First-principles data

[rev-vdW-DF2] reaction Ru(EtCp)(dmpd)* → Ru(CH3C(CH)CHC(CH2)CH3)(EtCp)* + H* on Ru(0001) precovered with 3.8 NH per nm², 1.59 nm² cell, dmpd: 2,4-dimethylpentadienyl: carbon-hydrogen distance in the activated complex (bond being broken) = 1.46 Å, absolute value of the transition-state imaginary frequency, frozen slab = 456 1/cm, net Bader charge of the adsorbate at the transition state = -0.35 e, zero-point energy contribution to the forward activation barrier = -0.24 eV